Simulation summary

With DFT-HSE06, we obtain for a (1 1 0)-oriented HfH2Se2 surface in C2/m, #12 (13.2 Å thick) an EA of 4.99 eV. Calculations on the (10-10) surface of Cs2InBiI6 in R-3 (10.2 Å film) with r²SCAN+D3(BJ) yield an EA of 4.04 eV. Calculations on a two-dimensional (2D) nanosheet of AlNaP2Se6 in C2, #5 (1L) with rVV10 yield an EA of 4.23 eV. In the lab, InP (zincblende, F-43m) shows an electron affinity of 4.35 eV (300 K). Calculations on the (001) surface of InP in P42/mnm (18.7 Å film) with r²SCAN+D3(BJ) yield an EA of 4.18 eV.